crystal & symmetry & system & method & remark & result \\
\hline
rhombohedral ZnInGaO$_4$ & No. 160 & In-site Ti, modeled as ordered, 1 x 10^20 defects per cm^3 of charge +1, ignoring phonon scattering by free carriers, mean over all directions & r2SCAN + T-matrix and Boltzmann transport & this method missed its lab check on dopants that give free carriers; the defect's scattering is probably a little low; the real, disordered material conducts heat much less well; probably a little high, from the phonon mesh & phonon thermal conductivity degradation (T = 300 K) 11 % \\
beta-Ga2O3 & C2/m & S on O's site, threefold (two octahedral Ga neighbors) O site, charge +2, S relaxed off the site, no free-carrier scattering, 1e20 defects/cm³, averaged over directions & r2SCAN + T-matrix and Boltzmann transport & this method missed its lab check on dopants that give free carriers; the defect's scattering is probably a little low; probably a little high, from the phonon mesh & phonon thermal conductivity degradation (T = 300 K) 22 %; excess thermal resistivity at room temperature 15 m K/kW \\